Calculated properties

optB88-vdW on rev-vdW-DF2 geometries predicts that an ordered monolayer of the phosphonic acid C8H19O3P (R-PO(OH)2 → RPO3H* + H*, R = octyl, H* on a surface anion) on bare rutile TiO2(110) (packing density 2.61 molecules/nm², 1 per supercell) (remark: not checked against measurements; sensitive to the slab's thickness) has a monolayer formation energy per molecule from the uncoated substrate and the vapor (negative values favorable) of -3.55 eV.
BEEF-vdW on rev-vdW-DF2 geometries gives an ordered monolayer of the phosphonic acid C12H27O3P (R-PO(OH)2 → RPO3H* + ½ H2, R = dodecyl) on bare Cu(100) (5.26 molecules per nm², 2 per cell) (remark: not checked against measurements; a proton has passed between the heads, so the equation gives their average form) a monolayer formation energy per molecule from the uncoated substrate and the vapor (negative values favorable) of -1.90 eV.
r²SCAN+rVV10 on rev-vdW-DF2 geometries gives an ordered monolayer of the silanetriol C6H8O3Si (O-H* + R-Si(OH)3 → O-Si(OH)2R* + H2O, R = phenyl) on hydroxylated α-Al2O3(0001), with 15.3 bridging OH per nm² (5.11 molecules per nm², 2 per cell) (remark: not checked against measurements; the silanes aren't cross-linked) a monolayer formation energy per molecule from the uncoated substrate and the vapor (negative values favorable) of 0.28 eV.
r²SCAN+rVV10 on rev-vdW-DF2 geometries gives an ordered monolayer of the alkyne C20H38 (R-C≡CH → RCC* + ½ H2, R = octadecyl) on bare Ru(0001) substrate (packing density 4.54 molecules/nm², 2 per supercell) (remark: not checked against measurements) a monolayer formation energy per molecule from the uncoated substrate and the vapor (negative values favorable) of -4.18 eV and a WF of the uncoated surface of 5.16 eV.
rev-vdW-DF2 gives an ordered monolayer of the alkyne C6H10 (R-C≡CH → RCC* + ½ H2, R = butyl) on bare Co(0001) substrate (packing density 5.44 molecules/nm², 2 per supercell) (remark: not checked against measurements) a monolayer formation energy per molecule from the uncoated substrate and the vapor (negative values favorable) of -2.20 eV, an area-normalized reaction energy with respect to the uncoated substrate and the vapor (negative values favorable) of -12.0 eV/nm² and a WF of the uncoated surface of 5.23 eV.
optB88-vdW on rev-vdW-DF2 geometries gives an ordered monolayer of the phosphonic acid C10H6F17O3P (R-PO(OH)2 → RPO3* + H2, R = 1H,1H,2H,2H-perfluorodecyl) on bare Mo(110) substrate (packing density 2.86 molecules/nm², 1 per supercell) (remark: not checked against measurements) a monolayer formation energy per molecule from the uncoated substrate and the vapor (negative values favorable) of -4.48 eV.
r²SCAN+rVV10 on rev-vdW-DF2 geometries gives an ordered monolayer of the sulfonic acid C10H5F17O3S (R-SO3H → RSO3* + H*, R = 1H,1H,2H,2H-perfluorodecyl, H* on a surface anion) on bare (111) surface of Cu2O (packing density 1.61 molecules/nm², 1 per supercell) (remark: not checked against measurements; a non-stoichiometric surface may be more stable; includes a rearrangement of the surface) a monolayer formation energy per molecule from the uncoated substrate and the vapor (negative values favorable) of -2.96 eV.
optB88-vdW on rev-vdW-DF2 geometries predicts that an ordered monolayer of the phosphonic acid C12H27O3P (R-PO(OH)2 → RPO3* + H2, R = dodecyl) on bare W(110) substrate (packing density 4.04 molecules/nm², 2 per supercell) (remark: not checked against measurements) has a monolayer formation energy per molecule from the uncoated substrate and the vapor (negative values favorable) of -4.83 eV.
optB88-vdW on rev-vdW-DF2 geometries predicts that an ordered monolayer of the aminosilane C6H17NSi (O-H* + R-SiMe2(NMe2) → O-SiMe2R* + HNMe2, R = ethyl) on (0001) plane of low quartz (α-SiO2) with a silanol number of 9.7 OH/nm² (all geminal) (packing density 1.95 molecules/nm², 2 per supercell) (remark: not checked against measurements) has a monolayer formation energy per molecule from the uncoated substrate and the vapor (negative values favorable) of -0.96 eV.
optB88-vdW on rev-vdW-DF2 geometries gives an ordered monolayer of the carboxylic acid C7H6O2 (R-COOH → RCOO* + H*, R = phenyl, H* on a surface anion) on unmodified HfO2(001) in the monoclinic phase (packing density 2.53 molecules/nm², 2 per supercell) (remark: not checked against measurements; includes a rearrangement of the surface) a monolayer formation energy per molecule from the uncoated substrate and the vapor (negative values favorable) of -3.10 eV.
optB88-vdW on rev-vdW-DF2 geometries predicts that an ordered monolayer of the thiol C6H6S (R-SH → RS* + ½ H2, R = phenyl) on bare TiN(100) (4.48 molecules per nm², 2 per cell) (remark: not checked against measurements) has a monolayer formation energy per molecule from the uncoated substrate and the vapor (negative values favorable) of -1.59 eV.
r²SCAN+rVV10 on rev-vdW-DF2 geometries predicts that an ordered monolayer of the thiol C10H5F17S (R-SH → RS* + ½ H2, R = 1H,1H,2H,2H-perfluorodecyl) on bare Ag(111) substrate (packing density 2.32 molecules/nm², 1 per supercell) (remark: not checked against measurements; without the metal adatoms that real thiolates bind) has a monolayer formation energy per molecule from the uncoated substrate and the vapor (negative values favorable) of -1.72 eV.
BEEF-vdW on rev-vdW-DF2 geometries gives an ordered monolayer of the amine C18H39N (R-NH2 → RNH2*, R = octadecyl) on unmodified WO3(001) in the monoclinic phase (packing density 1.84 molecules/nm², 1 per supercell) (remark: not checked against measurements) a monolayer formation energy per molecule from the uncoated substrate and the vapor (negative values favorable) of -2.17 eV.